{"formula": "rhombohedral BaTiO3", "sg": "R3m", "case": "interstitial Co", "xc": "DFT (r2SCAN)", "remark": "this charge state isn't settled", "distance from the Co atom to its nearest neighbour, O (charge +4) [Å]": 1.78, "distance from the Co atom to its nearest neighbour, O (charge +3) [Å]": 1.82, "distance from the Co atom to its nearest neighbour, O (charge +2) [Å]": 1.86, "distance from the Co atom to its nearest neighbour, O (charge +1) [Å]": 1.91, "distance from the Co atom to its nearest neighbour, O (charge 0) [Å]": 1.93, "distance from the Co atom to its nearest neighbour, O (charge -1) [Å]": 1.86}